the study of a defect (r2SCAN+rVV10, against HSE06's band edges) gives the H$_{\mathrm{i}}$ defect in B$_3$Se$_2$S (P$\bar{3}$m1) a ΔH$_f$ of the defect at E$_F$ = E$_{VBM}$ + E$_g$/2 in its most favorable growth limit of 2.41 eV.
DFT-r2SCAN predicts that Ta$_2$C$_3$ (R$\bar{3}$m) has a K$_0$ of 282 GPa.